DFT results

When Ag₂InGaS₄ (I4̄) is calculated with DD-r2SCANH with spin-orbit coupling, the calculated bandgap energy is 2.17 eV. We ran HSE06 on TlAsSe₃ (R3m) and found that its calculated bandgap energy is 0.60 eV. We ran HSE06 on Nb₁₆V₁₅O₇₆(AsO₄) (Cm) and found that its calculated bandgap energy is 3.32 eV. We ran HSE06 on CoCd₃Zn₄Sn₈Sb₁₆ (I4̄) and found that its calculated bandgap energy is 0.60 eV. We ran r²SCAN on Ba₁₇CdCr₁₂S₃₆ (P1) and found that its calculated bandgap energy is 0.76 eV. We ran r²SCAN on Ba3Al3N5 (P-1) and found that its calculated bandgap energy is 2.11 eV. We ran r2SCANh on CaMg₈Hg₇Zn₁₆S₃₂ (P4̄2m) and found that its calculated bandgap energy is 2.77 eV. We ran r²SCAN on ThCr2Si2-type BaRh₂As₂ and found that its calculated bandgap energy is 0.00 eV.